Calculated properties

- Ba2(CN2)Cl2 (C2/m): HSE06 cell volume per atom 25.0 Å3/atom
- TiTaNi6 (P-6m2): the bands' velocities (r2SCAN, with PBEsol's spin-orbit correction) Drude plasma frequency calculated with r2SCAN 2.99 eV
- Pd7Se2 (P21/c): r2SCAN+rVV10 B0 155 GPa
- (041)-oriented Ba3Au2Sn3 surface (Cmcm): PBEsol surface energy σ 0.54 J m⁻²
- CaZn(CO3)2 (R-3): rev-vdW-DF2 formation enthalpy -1.96 eV per atom
- (001)-oriented Y4PtTe surface (Pnma): r2SCAN work function 3.14 eV
- Mn4Co3Ni3Si2 (P-6m2): r2SCAN maximum atomic magnetic moment μ_max 3.83 μ_B, magnetization 1.69 T, abs(P(EF)) 34 %, energy advantage of parallel spin alignment over the best alternative arrangement 15 meV per magnetic atom
- smithsonite (ZnCO3): r2SCAN density 4.46 g/cm³, energy relative to the most stable decomposition products -100 meV atom⁻¹, atomization energy per atom 5.10 eV per atom; vs lab value: density 4.398 g/cm³ (rhombohedral)